Calculations on an F atom (in F2S; bonded to S; one of 2 alike) of reacted SF4 (split into F2S (on Ge) and 2 × F (on Ge)) on clean Ge(100)-p(2×2) with buckled dimers (adsorption density 0.78 nm⁻²) with r2SCAN ΔSCF on r2SCAN+rVV10 geometries (remark: its lab check passed, but had no case like this; other products may be lower; less sure, as electrons probably drifted into a level that the hole pulls down) yield a F 1s BE (vs. E$_{vac}$ of the adsorbate-free surface, one-point calibration to experiment) of 690.85 eV.
With HSE06 ΔSCF on r2SCAN+rVV10 geometries, we obtain for an F atom (bonded to Mo, and to Ga of the surface; one of 3 alike) of intact adsorbed MoF6 on hydroxylated β-Ga$_{2}$O$_{3}$(010) (5.8 terminal OH/nm², 5.8 bridging OH/nm²) (adsorption density 0.73 nm⁻²) (remark: its lab check passed, but had no case like this; at best metastable, as a reacted form is lower; a bond of the surface opens) a F 1s BE (vs. E$_{vac}$ of the adsorbate-free surface, one-point calibration to experiment) of 690.63 eV.
Calculations on an F atom (bonded to Si, and to Hf of the surface; F-Si 1.71 Å, F-surface Hf 2.20 Å) of intact adsorbed SiF4 on bare monoclinic HfO2(001) (coverage 0.95 per nm²) with PBEsol ΔSCF on r2SCAN+rVV10 geometries (remark: its lab check passed, but had no case like this; the surface is metastable, as it has a lower form; at best metastable, as a reacted form is lower; a bond of the surface opens) yield a F 1s BE (vs. E$_{vac}$ of the adsorbate-free surface, one-point calibration to experiment) of 693.02 eV.
With HSE06 ΔSCF on r2SCAN+rVV10 geometries, we obtain for an F atom (bonded to C; one of 2 alike) of intact adsorbed CHF3 on hydroxylated m-ZrO$_{2}$(-111) at a bridging OH coverage of 4.5 nm⁻² (adsorption density 0.75 nm⁻²) (remark: its lab check passed, but had no case like this) a F 1s BE (vs. E$_{vac}$ of the adsorbate-free surface, one-point calibration to experiment) of 693.72 eV.